{"formula": "ZrPdZn2", "sg": "Cmcm, orthorhombic", "xc": "DFT-r2SCAN", "unscreened plasma energy of free electrons [eV]": 3.90, "least unscreened plasma energy over polarisations [eV]": 3.71, "lowest plasmon [eV]": 13.83, "plasmonic quality −ε1/ε2 at 633 nm": 0.05, "sunlight absorbed by an opaque piece [%]": 39, "daylight through a 10 nm film [%]": 24}
{"formula": "PdPtZn2", "sg": "P4/mmm", "xc": "DFT-r2SCAN", "unscreened plasma energy of free electrons [eV]": 7.32, "least unscreened plasma energy over polarisations [eV]": 6.43, "plasmonic quality −ε1/ε2 at 633 nm": 0.41, "sunlight absorbed by an opaque piece [%]": 33, "daylight through a 10 nm film [%]": 33, "width of hyperbolic range [eV]": 0.00}
{"formula": "L12 DyAl3", "xc": "DFT-r2SCAN", "unscreened plasma energy of free electrons [eV]": 6.03, "lowest plasmon [eV]": 15.18, "sunlight absorbed by an opaque piece [%]": 40, "daylight through a 10 nm film [%]": 12, "mean interband ε2 from 800 to 2500 nm": 11}
{"formula": "La2Ni3PtAs4", "sg": "P-4m2, tetragonal", "xc": "DFT-r2SCAN", "unscreened plasma energy of free electrons [eV]": 3.68, "least unscreened plasma energy over polarisations [eV]": 3.02, "lowest plasmon [eV]": 15.99, "sunlight absorbed by an opaque piece [%]": 47, "daylight through a 10 nm film [%]": 31, "width of hyperbolic range [eV]": 0.00}
{"formula": "Ba2CaCu2", "sg": "P4/mbm, tetragonal", "xc": "DFT-r2SCAN", "unscreened plasma energy of free electrons [eV]": 2.39, "lowest plasmon [eV]": 6.84, "plasmonic quality −ε1/ε2 at 633 nm": 0.73, "sunlight absorbed by an opaque piece [%]": 39, "daylight through a 10 nm film [%]": 46, "width of hyperbolic range [eV]": 0.00}
{"formula": "NaHgIn", "sg": "P-6m2, hexagonal", "xc": "DFT-r2SCAN", "unscreened plasma energy of free electrons [eV]": 5.68, "least unscreened plasma energy over polarisations [eV]": 5.00, "lowest plasmon [eV]": 2.61, "width of clear window above plasmon [eV]": 0.00, "plasmonic quality −ε1/ε2 at 633 nm": 0.49, "sunlight absorbed by an opaque piece [%]": 27}
{"formula": "LiPd6Bi", "sg": "P4/mmm, tetragonal", "xc": "DFT-r2SCAN", "unscreened plasma energy of free electrons [eV]": 3.82, "least unscreened plasma energy over polarisations [eV]": 3.76, "plasmonic quality −ε1/ε2 at 633 nm": 0.30, "sunlight absorbed by an opaque piece [%]": 36, "daylight through a 10 nm film [%]": 19, "width of hyperbolic range [eV]": 0.00}
{"formula": "Ba2AgZn", "sg": "Amm2, orthorhombic", "xc": "DFT-r2SCAN", "unscreened plasma energy of free electrons [eV]": 3.17, "least unscreened plasma energy over polarisations [eV]": 2.47, "lowest plasmon [eV]": 7.48, "plasmonic quality −ε1/ε2 at 633 nm": 1.0, "sunlight absorbed by an opaque piece [%]": 37, "daylight through a 10 nm film [%]": 51}
{"formula": "Y8AsP3Te3", "sg": "R-3m, rhombohedral", "xc": "r2SCAN+rVV10", "unscreened plasma energy of free electrons [eV]": 2.69, "least unscreened plasma energy over polarisations [eV]": 1.77, "lowest plasmon [eV]": 15.89, "sunlight absorbed by an opaque piece [%]": 61, "daylight through a 10 nm film [%]": 58, "width of hyperbolic range [eV]": 0.00}
{"formula": "LiCa4Ag3", "sg": "Pmm2, orthorhombic", "xc": "DFT-r2SCAN", "unscreened plasma energy of free electrons [eV]": 4.20, "least unscreened plasma energy over polarisations [eV]": 3.85, "lowest plasmon [eV]": 4.08, "width of clear window above plasmon [eV]": 0.00, "plasmonic quality −ε1/ε2 at 633 nm": 1.9, "sunlight absorbed by an opaque piece [%]": 23}
{"formula": "TiNb5Pt2", "sg": "P-4m2, tetragonal", "xc": "DFT-r2SCAN", "unscreened plasma energy of free electrons [eV]": 2.78, "lowest plasmon [eV]": 13.82, "plasmonic quality −ε1/ε2 at 633 nm": 0.16, "sunlight absorbed by an opaque piece [%]": 33, "daylight through a 10 nm film [%]": 12, "width of hyperbolic range [eV]": 0.00}
{"formula": "LaPdSnGe", "sg": "Cmcm, orthorhombic", "xc": "DFT-r2SCAN", "unscreened plasma energy of free electrons [eV]": 4.18, "least unscreened plasma energy over polarisations [eV]": 2.58, "lowest plasmon [eV]": 12.48, "sunlight absorbed by an opaque piece [%]": 46, "daylight through a 10 nm film [%]": 27, "width of hyperbolic range [eV]": 0.00}
{"formula": "Sc2Cu2Sn", "sg": "P4/mbm, tetragonal", "xc": "DFT-r2SCAN", "unscreened plasma energy of free electrons [eV]": 3.98, "least unscreened plasma energy over polarisations [eV]": 2.41, "lowest plasmon [eV]": 14.04, "sunlight absorbed by an opaque piece [%]": 41, "daylight through a 10 nm film [%]": 22, "width of hyperbolic range [eV]": 0.00}
{"formula": "MgRh4Zn8", "sg": "I4/mmm", "xc": "DFT-r2SCAN", "unscreened plasma energy of free electrons [eV]": 6.28, "least unscreened plasma energy over polarisations [eV]": 4.88, "lowest plasmon [eV]": 13.23, "plasmonic quality −ε1/ε2 at 633 nm": 0.51, "sunlight absorbed by an opaque piece [%]": 37, "daylight through a 10 nm film [%]": 44}
{"formula": "CaRh2Al10", "sg": "Cmcm, orthorhombic", "xc": "DFT-r2SCAN", "unscreened plasma energy of free electrons [eV]": 2.88, "least unscreened plasma energy over polarisations [eV]": 2.63, "lowest plasmon [eV]": 16.63, "sunlight absorbed by an opaque piece [%]": 38, "daylight through a 10 nm film [%]": 12, "width of hyperbolic range [eV]": 0.00}
{"formula": "Sr2PtGa", "sg": "R3m, rhombohedral", "xc": "r2SCAN+rVV10", "unscreened plasma energy of free electrons [eV]": 4.21, "least unscreened plasma energy over polarisations [eV]": 3.51, "lowest plasmon [eV]": 6.94, "plasmonic quality −ε1/ε2 at 633 nm": 0.89, "sunlight absorbed by an opaque piece [%]": 40, "daylight through a 10 nm film [%]": 51}